Simulation summary

HSE06 run on W2Ru3Ir3 in Pm, #6, point defect Pd_{Ir} (site 3 of 3), 1 in 12 finished: density of electronic states g(E) within roughly 0.4 eV on either side of the Fermi level = 0.316 states/eV per atom
HSE06 run on Ag2SnSe3(010) in Imm2, #44, 18.9 Å film (remark: doubtful) finished: calculated lowest direct band-gap energy E_dir = 0.315 eV